With DFT (LDA), we obtain for CaPb₂WO₆ (space group C2/m, #12) (remark: doubtful: it includes the strain energy of another functional's geometry) a ΔE_f of -2.30 eV per atom.